DFT results

compound, space group, functional, resistivity ρ at 300 K [μΩ·cm]
Y3AgAl5, P-62m, DFT-PBEsol, 36